First-principles data

## ordered Zr0.5Ti1.5N [Amm2, no. 38], neutral Ti vacancy (V_Ti) (site 2 of 2), 24-atom host supercell, chemical potentials taken from the elemental phases
HSE06 results
remark: doubtful: it includes the strain energy of another functional's geometry
energy of formation: 4.19 eV

## ordered Mg0.4Cd0.4Zn0.2Te [I-4m2, no. 119], neutral Zn vacancy (V_Zn), 50-atom host supercell, chemical potentials taken from the elemental phases
mBEEF results
remark: doubtful: it includes the strain energy of another functional's geometry
energy of formation: 3.15 eV

## Ca6Au5Cu [C2/m, no. 12], neutral Cu-on-Au antisite (Cu_Au) (site 3 of 3), 36-atom host supercell, chemical potentials taken from the elemental phases
PBEsol results
energy of formation: 1.46 eV

## Au4AgCu2 [Pbam], neutral Au-on-Ag antisite, 28-atom cell, from the pure elements
HSE06 results
remark: doubtful: it includes the strain energy of another functional's geometry
energy of formation: -0.01 eV

## Sr2LaMn2O7 [I4/mmm, no. 139], neutral O vacancy (V_O) (site 1 of 3), 48-atom host supercell, chemical potentials taken from the elemental phases
r²SCAN results
remark: doubtful
energy of formation: 3.74 eV

## ordered Mg0.375Cd0.125Zn0.5O [P3m1, no. 156], neutral Mg vacancy (V_Mg) (site 1 of 3), 48-atom host supercell, chemical potentials taken from the elemental phases
PBEsol results
energy of formation: 8.08 eV

## In2GaPAs2 [Pm, no. 6], neutral P vacancy (V_P) (next to 3 Ga and 1 In), 24-atom host supercell, chemical potentials taken from the elemental phases
LDA results
remark: doubtful: it includes the strain energy of another functional's geometry
energy of formation: 2.63 eV

## Hf2ZrN [Pnna, no. 52], neutral N vacancy (V_N), 32-atom host supercell, chemical potentials taken from the elemental phases
PET-OMat-S (machine-learned potential) results
energy of formation: 3.89 eV

## Ir2Cu3Al5 [C2/m, no. 12], neutral interstitial Ir (Ir_i), 30-atom host supercell, chemical potentials taken from the elemental phases
rev-vdW-DF2 results
remark: doubtful: it includes the strain energy of another functional's geometry
energy of formation: -0.53 eV

## CaSnN2 [I-42d], neutral Ca interstitial, 32-atom cell, from the pure elements
PBEsol results
energy of formation: 2.07 eV

## CdZn6S7 [C2], neutral Zn vacancy (site 3 of 3), 28-atom cell, from the pure elements
r²SCAN results
energy of formation: 4.64 eV

## InGa5As3Sb3 [Pmm2], neutral Sb vacancy (site 1 of 3), 24-atom cell, from the pure elements
optB86b-vdW results
remark: doubtful: it includes the strain energy of another functional's geometry
energy of formation: 1.14 eV